r2SCAN+rVV10 with HSE06 band edges predicts that Fmmm Rb2P3(001) on P21/c TaON(11-1) has a valence band discontinuity ΔEv (positive if higher in Rb2P3) of 2.93 eV and a conduction band discontinuity ΔEc (positive if higher in Rb2P3) of 1.20 eV. r2SCAN+rVV10 gives hexagonal MoSe2(0001) on a rock-salt LiF(100) substrate a W_sep of 0.294 J/m², a shortest nearest-neighbor distance across the interface of 3.09 Å and a dipole-induced potential shift at the interface of 0.432 eV.